Calculated properties

Crystal	Symmetry	Functional	Volume per atom [A^3/atom]
GeSi3	I-42d	r²SCAN	21
InMg3B5	P-3m1, no. 164	r²SCAN	12